MACE-MPA-0 (machine-learned potential) predicts that Hf2ZrGeO8 in Pmm2 has a volume of 11.3 Å³ per atom.

MACE-MPA-0 (machine-learned potential) gives ReZn in Pm-3m a volume of 14.1 Å³ per atom.

DFT-PBEsol gives MgCeRu2O6 in R32 (under 2 GPa) a volume of 10.8 Å³ per atom.

DFT (LDA) gives ZrTi4N5 in R-3m (+0.8% equibiaxial strain in (0001)) a calculated band gap of 0.00 eV.

PBE+D3(BJ) predicts that GaAlN2 in Ima2 (remark: doubtful: it includes the strain energy of another functional's geometry) has a formation energy of -0.94 eV per atom.

GW (G0W0 from PBE) predicts that Zn2SSe in R3m has a calculated smallest direct gap of 2.667 eV.

DFT-PBE predicts that Ru3Ir in Imm2 (+0.8% biaxial strain in the (100) plane) has a density of states within about 0.2 eV of the Fermi level of 0.859 states/eV per atom, a mean Fermi velocity of 5.662 10⁵ m/s, an energy relative to the unstrained cell of 3.544 meV/atom and a mean in-plane stress, positive in tension of 5.316 GPa.

DFT-PBEsol gives fluorite-type SiO2 in Fm-3m a calculated band gap of 1.91 eV. In experiments on SiO2 (phase not stated), the band gap is 9.2 eV.